Computed values

| compound | symmetry | system | method | remark | result |
|---|---|---|---|---|---|
| InGaZnO₄ quenched into the amorphous state at 3 K ps⁻¹ | - | O atom (bonded to 1 In and 2 Ga; to 1 In, 2 Ga and 1 Zn without the defect; 2.75 Å from the defect) at interstitial H (charge +1; as a hydroxyl; nearest metals Ga at 2.3 Å, Ga at 2.6 Å, In at 2.8 Å, Zn at 2.9 Å and In at 3.0 Å) | HSE06 on r2SCAN geometries | such values missed their lab check; a learned potential made the glass; includes a lasting rearrangement of the glass; the sign means little, as η is near 1 | oxygen-17 quadrupolar coupling C_Q 4.50 MHz |
| tungsten carbide (WC) | P-6m2 | substrate-free layer, 1.28 nm thick, parallel to the (0001) plane, 9 atomic layers, W-terminated on both sides, ordered F adlayer of 6.8 atoms/nm² on the top surface | r²SCAN | - | perpendicular offset Δz of F above the highest-lying atom of the film 1.40 angstrom; minimum distance between adsorbed F and its nearest W neighbor 2.21 angstrom; minimum distance between adsorbed F and its nearest C neighbor 2.74 angstrom |
| 2H-tungsten diselenide | - | Re_W–Hᵢ, 2H polytype, at the measured lattice, charge 0, C2v symmetry, local vibrational mode: the 3rd highest of 3, a bend or wag of H across its bonds to W and W | r²SCAN | - | harmonic vibrational frequency 871 1/cm; harmonic LVM frequency ω after D-for-H substitution at the defect 618 1/cm |
| the reaction Al(CH3)2Cl* → Al(CH3)2* + Cl* on Al/Co-terminated CoAl(110) precovered with 3.3 CH2CHCH2 per nm² | - | 0.91 nm² cell | optB88-vdW//rev-vdW-DF2 | the same calculation in rev-vdW-DF2 missed its lab check on clean surfaces' barriers; the barrier may be too high, as the path starts above the reactants' lowest state; the layer rearranges into a higher form than its reference, and a lower one may exist; no saddle, and the path may rise further | peak energy of the proposed reaction pathway with respect to the adsorbed reactant 0.52 eV; maximum energy along the proposed reaction path, relative to the gas-phase reactant -0.94 eV |
| wurtzite-type Zn₀.₆₇Mg₀.₃₃O containing Si at 4.17% of cation sites and charge-balancing cation vacancies at 4.17% of cation sites | - | fully relaxed Zn₂₈Mg₁₆Si₂O₄₈ supercell, one special quasi-random structure | r2SCAN+rVV10 | not checked against measurements | lattice parameter a 3.233 angstrom; cell parameter c 5.123 angstrom |
| hydroxylated wurtzite ZnO(0001), with 5.6 bridging OH per nm² | - | surface O atom (bonded to 2 Zn, and to Sn of the adsorbate; 0.2 Å above the adsorbate-free surface's top heavy atom) beside the adsorbed product of the step O-Sn(OMe)3* + H2O → O-Sn(OH)(OMe)2* + MeOH (earlier: Sn(OMe)4 monomer binds at O-H and loses OMe as MeOH), coverage 0.92 per nm² | PBEsol ΔSCF on r2SCAN+rVV10 geometries | its lab check passed, but had no case like this; the slab has an unscreened polarization field; the slab's own field lowers the top's lines by roughly 0.2 eV against the substrate's; the product may have lower forms | E_B(O 1s) (adsorbate-free surface E_vac = 0, calibrated to one experimental line) 532.96 eV; oxygen 1s core-electron binding energy shift (ΔCEBE) from the same level in the substrate -0.57 eV |
| w-aluminum nitride | - | C_N–Vac_Al, overall spin moment 1 μB when the defect charge is +3, 0 μB when it is +2 | DD-r2SCAN | it has rearranged away from the named sites; the same atoms are lower as another defect; an unsure charge correction | (2+/3+) charge transition level above the VBM 1.52 eV; (2+/3+) charge transition level below the CBM 5.13 eV |
| β-Ga2O3 | C2/m | F on O's site next to Li on Ga's site, charge +1, spin 1, on the Ga site with 4 O at a mean 1.84 Å and the O site with 3 Ga at a mean 1.91 Å, about Cs symmetry, nucleus: Li with 3 O at 1.83 to 1.93 Å and 1 F at 1.88 Å, part of the defect, 1.93 Å from the atom with the most spin | HSE06 | - | a_iso(⁷Li) -2.99 MHz; anisotropic ⁷Li hyperfine constant b (A∥ = a + 2b) -1.23 MHz; ⁷Li quadrupolar coupling constant C_Q 0.16 MHz; Voronoi spin population of the atom -0.005 electrons; N_s↑ − N_s↓ in the atom's PAW sphere -0.001 electrons; p-projected spin magnetization within the atom's PAW sphere -0.002 electrons |
| niobium diboride (NbB₂) | P6/mmm | hafnium diffusion by exchange with a vacancy, substitutional on the Nb site, paired with V_Nb | r²SCAN | not checked against measurements; the ideal crystal is unstable in this method | vacancy–solute binding energy, positive for attraction 0.03 eV |
| amorphous Ga-Zn oxide (Ga:Zn = 5:1) | - | Ga atom (bonded to 5 O; 3.00 Å from the defect) at interstitial H (charge -1; as H on metal; nearest metals Ga at 1.7 Å, Zn at 1.7 Å, Ga at 3.0 Å, Ga at 3.1 Å and Ga at 3.2 Å) | HSE06 on r2SCAN geometries | such values missed their lab check; a learned potential made the glass; usually not the lowest form at this charge; includes a lasting rearrangement of the glass | ⁷¹Ga quadrupole coupling constant (C_Q) -18.4 MHz |
| polar orthorhombic hafnia | Pca2₁ | Al_Hf–F_O, charge +1, spin 1/2, on the O site with 3 Hf at a mean 2.10 Å, about C1 symmetry, nucleus: Al with 5 O at 1.88 to 1.98 Å, part of the defect, 1.89 Å from the atom with the most spin | HSE06 | a lower, rearranged state exists; the electron may be partly the host's own; the isotropic part lacks core polarization | ²⁷Al principal hyperfine constant A_ii (smallest in magnitude) -32.9 MHz; intermediate-magnitude principal component of A(²⁷Al) -34.6 MHz; largest-magnitude principal component of A(²⁷Al) -35.7 MHz |
| reaction Ir(hfac)(CO)2* → Ir(CO)2* + hfac* on Ir(111) precovered with 5.6 NH per nm² | - | 1.61 nm² cell, hfac: hexafluoroacetylacetonate | optB88-vdW//rev-vdW-DF2 | the same calculation in rev-vdW-DF2 missed its lab check on clean surfaces' barriers; the layer has a lower arrangement that the search missed; the barrier may be too high, as the path starts above the reactants' lowest state; counts from the reactant's rearranged layer; the top may be too high, as its layer is in a higher form than the reactant's; the search may have missed a lower arrangement of the layer | transition-state energy referenced to the vapour-phase reactant -1.11 eV |
| amorphous Ga-Zn oxide (Ga:Zn = 1:5) | - | Zn atom (bonded to 4 O; 2.36 Å from the defect) at an O vacancy (charge 0; the missing O was bonded to 1 Ga and 3 Zn; nearest metals Zn at 1.6 Å, Ga at 1.6 Å, Zn at 2.4 Å, Zn at 2.4 Å and Ga at 3.2 Å) | r²SCAN | not checked against measurements; a learned potential made the glass; with the core hole its sign may differ | initial-state Zn 1s core-level binding energy shift relative to the Zn average in the defect-free film 0.28 eV; defect-induced initial-state shift in the Zn 1s binding energy of the same atom 0.02 eV |
| amorphous multicomponent oxide with In, Ga and Zn cations in a mole ratio of 5:1:6 | - | 15 O atoms (those within 4 Å of the defect) at an O vacancy with one H 2.1 Å away (charge -1; as H on metal; the missing O was bonded to 2 In and 2 Zn; the metals nearest to the vacant site are In at 1.4 Å, Zn at 2.2 Å, Zn at 2.6 Å, Zn at 2.7 Å and In at 2.7 Å) | r²SCAN | not checked against measurements; a learned potential made the glass; the structure isn't a minimum in HSE06; it may ionize in a larger cell; metals trap two of the electrons, and in HSE06 such forms are almost never as stable as charge +1; without the cell's charged background, about 0.2 eV higher per unit of positive charge | mean O 1s binding energy shift in the initial-state approximation, relative to the same atoms without the defect -0.02 eV |
| Al substituting for Si at the coincidence interface of tetragonal WSi₂(110) with Si-terminated 3C-SiC(111) | - | one solute per 0.71 nm² of interface, lattice-matched at 4:9 surface cells with a 0.2° twist, mismatch strain of -1.7% and -2.5% taken up by SiC | PBEsol | the same calculation in r2SCAN missed its lab check; an idealized interface, with no sites tried inside the SiC; includes a transfer of charge that parted faces wouldn't have | change in ideal work of separation per segregant atom, Rice-Wang thermodynamic model, segregant on the SiC fracture surface (negative if embrittling) -0.13 eV |
| transition state in the aqueous cleavage of the Si-O bond of Si(C2H5)(CH3)2-OSiH3 (a cluster model of a silylated oxide or low-k film) by HF | - | 3 further explicit waters, etchant at 1 mol/L, direct path with no adduct; at this point: Si-F forms, Si-O breaks and 4 H transfers | B3LYP-D4/C-PCM | - | Si–O distance to the leaving group 1.900 angstrom; modulus of the imaginary frequency ω_i 452 1/cm; interatomic distance r(Si-F) for the developing bond 1.898 angstrom; bond angle between the attacking and departing groups 171 ° |
| reaction TiBr4* → TiBr3* + Br* on Al-terminated γ-TiAl(110) precovered with 6.6 C2H5 per nm² | - | slab cell with a surface area of 1.37 nm² | harmonic transition-state theory on rev-vdW-DF2 | this method missed its lab check on clean surfaces' barriers; the surface itself rearranges; the program warned about an electronic state; the barrier may be too high, as the path starts above the reactants' lowest state; the layer rearranges into a higher form than its reference, and a lower one may exist; may include a further rebuilding of the surface; may be too fast, as any rise to the separated fragments isn't counted | log10 k_fwd (s⁻¹) at 200 °C -9.5; log10 k_fwd (s⁻¹) at 300 °C -5.7; log10 k_fwd (s⁻¹) at 400 °C -3.0 |
| removal of one fluorine atom from an isolated ZrF₄(NH₃) molecule to leave ZrF₃(NH₃) | - | - | CCSD(T)//ωB97X-D3(BJ) | not checked against measurements | energy required to break the bond at T = 0 K 6.84 eV |
| rutile germania | P4₂/mnm | Pt_Ge defect, charge 0, atom: Ge with 6 O at 1.86 to 1.92 Å, 2.9 Å from the defect | r2SCAN ΔSCF | such values missed their lab check | Ge 2p core-level shift relative to the perfect crystal -0.16 eV; initial-state contribution to the Ge 2p core-level shift relative to the perfect crystal -0.13 eV; screening contribution to the Ge 2p binding-energy shift with respect to the pristine crystal -0.03 eV |
| bare α-Al2O3(0001) | - | Al atom (bonded to C and 2 Cl, and to 3 O of the surface) of intact adsorbed AlMeCl2, coverage 0.73 per nm² | r2SCAN+rVV10 | - | bonded Al–C distance 2.16 angstrom; length of the shortest aluminum–chlorine bond 2.42 angstrom; length of the longest aluminum–chlorine bond 2.43 angstrom; shortest Al–O bond length to the surface 1.86 angstrom; longest adsorbate–surface Al–O bond 1.94 angstrom; vertical distance above the highest heavy atom of the adsorbate-free surface 1.1 angstrom |
| monoclinic β polymorph of Ga₂O₃ (C2/m) with Ga-site Mn doping (site fraction 4.17%, dopant density 1.6×10²¹/cm³) | - | dopants: neutral and periodic, site neighbors: 6 O, lattice: undoped r2SCAN, site symmetry: m, SOC: off | r²SCAN | not checked against measurements; another form is close in energy, and other methods may prefer it | projection of the CBM state onto Mn 1.1 %; conduction band edge spin splitting (minority minus majority) 0.018 eV |
| amorphous SiO₂ with 4.1 OH groups/nm² | - | C atom (in C8H11O2Si; bonded to H and 2 C; one of 5 alike) of the adsorbed product of the step O-H* + SiPh(OMe)3 → O-SiPh(OMe)2* + MeOH, adsorption density 0.69 nm⁻² | HSE06 ΔSCF on r2SCAN+rVV10 geometries | not checked against measurements; one small patch, and a learned potential made the glass; the surface is metastable, as it has a lower form; the product may have lower forms | core-level C 1s binding-energy shift (relative to C bonded to H and 2 C in gaseous SiPh(OMe)3, a mean over 2 such atoms) -0.32 eV |
| alpha-gallium(III) nitride | - | Feᵢ defect, overall spin moment 5 μB when the defect charge is +3, 4 μB when it is +2 | HISS | such values missed their lab check | vertical PL energy, conduction band electron captured by the defect at q = +3 3.31 eV; Franck-Condon photoionization energy for hole release from charge +3 0.75 eV |
| gas-phase ligand exchange Ta((CH3)3CN)(N(CH3)2)3 + Al(CH3)3 → Ta((CH3)3CN)(N(CH3)2)2(CH3) + Al(N(CH3)2)(CH3)2 | - | - | r2SCAN-D4//ωB97X-D3(BJ) | not checked against measurements; the saddle lies below the separated products | ΔH‡(298 K) relative to separated reactants on the singlet surface -24.6 kJ/mol |
| reaction Sc(Me-amd)3* → Sc(CH3NC(CH3)NCH2)(Me-amd)2* + H* on Sc/Si-terminated ScSi(010) (axes c < a < b) | - | Me-amd: N,N'-dimethylacetamidinate | harmonic transition-state theory on rev-vdW-DF2 | this method missed its lab check on barriers | log10 k_fwd (s⁻¹) at 200 °C 3.8; log10 k_fwd (s⁻¹) at 300 °C 5.6; log10 k_fwd (s⁻¹) at 400 °C 6.8; log10 of the backward rate constant in site⁻¹ s⁻¹ at 300 °C and unit coverages 4.2; log10 γ at 300 °C, γ = reaction probability per gas-surface collision 0.0 |
| amorphous multicomponent oxide with In, Ga and Zn cations in a mole ratio of 1:4:1 | - | Ga atom (bonded to 4 O at 1.82 to 1.93 Å), non-defective cell, melt-quench realization 7 | LAK on r2SCAN geometries | such values missed their lab check; a learned potential made the glass | ⁷¹Ga quadrupole coupling constant (C_Q) 22.5 MHz |
| gas-phase dissociative ionization e⁻ + MeSH → SMe⁺ (rearranged) + H + 2 e⁻ | - | parent molecule: methanethiol | PBE0-D3(BJ)//ωB97X-D3(BJ) | not checked against measurements | 0 K thermochemical threshold energy 11.55 eV |
| BiSbTe3 | P2/m | interstitial Pt, an ordered alloy | r2SCAN+rVV10 | - | d_min(Pt–Sb), q = 0 2.55 angstrom |
| GaMe3 adsorbed on InP(100)-(2×2), ending in P dimers with one H each | - | coverage 0.72 per nm², reacted: split into GaC2H6 (on P) and CH3 (on P), 1 Ga-C bond opened | HSE06-D3//r2SCAN+rVV10 | not checked against measurements; other products may be lower | reaction energy for chemisorption from the gas, with reaction at the surface (negative = exothermic) -2.25 eV |
| ZnSe:Li (F-43m, N_Li = 6.9×10²⁰ cm⁻³, 3.12% of Zn sites) | - | neutral dopants arranged periodically, cell fixed to the undoped r2SCAN cell | r²SCAN | not checked against measurements | (E_VBM − E_F)_SOC − (E_VBM − E_F)_noSOC for the rigid-band pristine host with the same number of holes 0.086 eV |
| HCOOH* → HCOO* + H* on Ru(0001) precovered with 5.9 CO/nm² | - | slab cell with a surface area of 1.02 nm² | rev-vdW-DF2 | - | breaking O-H bond distance at the TS 1.34 angstrom; imaginary frequency of the transition state (magnitude, rigid slab) 1023 1/cm; net Bader charge of the adsorbate at the transition state -0.32 e; ΔE_ZPE‡ for the forward reaction -0.21 eV |
| Nb(CH₃O)₄(HCHO) + CH₄ abstraction channel of the gas-phase Nb(CH₃O)₅ + CH₃ reaction | - | - | transition-state theory with Eckart tunneling on r2SCAN-D4//ωB97X-D3(BJ) | not checked against measurements | log10(k_∞/cm³ molecule⁻¹ s⁻¹) at 100 °C -16.6; log10(k_∞/cm³ molecule⁻¹ s⁻¹) at 200 °C -16.1; log10(k_∞/cm³ molecule⁻¹ s⁻¹) at 300 °C -15.7; log10(k_∞/cm³ molecule⁻¹ s⁻¹) at 400 °C -15.3 |